Computed values

According to ωB97X-D3(BJ), the reactant complex of the gas-phase reaction MoH2Cp2 + Si(OH)(CH3)(OSiH3)2 → MoH(OSi(CH3)(OSiH3)2)Cp2 + H2 (singlet; second reactant: a molecular model of a silanol beside a methyl; surface modeled: a low-k organosilicate) has a H-H distance (bond that the reaction forms) of 1.84 Å and a H-H Mayer bond order (bond that the reaction forms) of 0.05.